Simulation summary

Formula, Space group, Case, Method, Remark, Result
ordered WS1.5Se0.5, -, "2D sheet, uniaxial ε = +3% along the shortest lattice translation", LDA, doubtful, ionization potential (IP) 5.63 eV
ordered GaTe0.375Se0.375S0.25, #8, -, SevenNet-0+D3(BJ) (machine-learned potential), -, formation energy per atom -0.50 eV atom⁻¹